Simulation summary

rhombohedral InO2Rb in R-3m / a calculation of effective masses (r2SCAN on HSE06's structure, without spin-orbit coupling) / r²SCAN mean hole effective mass mh* 2.46 m0 / DOS effective mass of electrons mde 0.31 m0 / m*e along the lightest axis 0.29 m0 / heaviest principal electron mass 0.37 m0 / vertical energy gap from the conduction band edge to the next band up 2.96 eV / valence-band DOS effective mass 11.12 m0